Calculated properties

Sr₂SeS (P4/mmm, No. 123)
functional: LDA
remark: doubtful: it includes the strain energy of another functional's geometry
ΔE_mix vs. Fm3̄m SrSe and Fm3̄m SrS: 14.19 meV/atom